Task: estimate the r²SCAN result for Li₂SiSb (P4/mmm, no. 123).
Answer: hyperbolic bandwidth 1.20 eV, C*_ab 7, perceptual lightness L* 82, a* 7, b* value 1 and minimum principal-axis plasma energy ħω_p,min 5.43 eV

Q: What does r²SCAN give for Pd₇Te₃ (C2/m, no. 12)?
A: The hyperbolic bandwidth is 0.00 eV, the C*_ab is 6, the perceptual lightness L* is 80, the a* is 0.00, the b* value is 6 and the minimum principal-axis plasma energy ħω_p,min is 3.07 eV.

Q: What does r²SCAN give for Mg2Al3Si5 (Pm)?
A: The hyperbolic bandwidth is 0.27 eV, the C*_ab is 9, the perceptual lightness L* is 77, the a* is -3, the b* value is -8 and the minimum principal-axis plasma energy ħω_p,min is 2.22 eV.

Q: What does r2SCAN+rVV10 give for TaCdTl₂S₂ (R3m, no. 160)?
A: The hyperbolic bandwidth is 0.65 eV, the C*_ab is 8, the perceptual lightness L* is 82, the a* is -2, the b* value is 7 and the minimum principal-axis plasma energy ħω_p,min is 3.14 eV.

Q: What does r²SCAN give for ZnNi₄Nb (F4̄3m, no. 216)?
A: The hyperbolic bandwidth is 0.00 eV, the C*_ab is 4, the perceptual lightness L* is 80, the a* is -2, the b* value is -4 and the minimum principal-axis plasma energy ħω_p,min is 3.23 eV.

Task: estimate the r²SCAN result for IrLaCa₂Ba (P4/mmm, no. 123).
Answer: hyperbolic bandwidth 0.00 eV, C*_ab 7, perceptual lightness L* 79, a* 1, b* value 7 and minimum principal-axis plasma energy ħω_p,min 2.53 eV

Task: estimate the r²SCAN result for Ti₃CoI₂ (P6₃mc, no. 186).
Answer: hyperbolic bandwidth 0.00 eV, C*_ab 5, perceptual lightness L* 70, a* -1, b* value -4 and total solar absorptance of a smooth, flat surface 57 %

Q: What does r²SCAN give for Ba2Pt2Zn (I4/mmm)?
A: The hyperbolic bandwidth is 0.20 eV, the C*_ab is 5, the perceptual lightness L* is 66, the a* is 5, the b* value is -3 and the minimum principal-axis plasma energy ħω_p,min is 2.92 eV.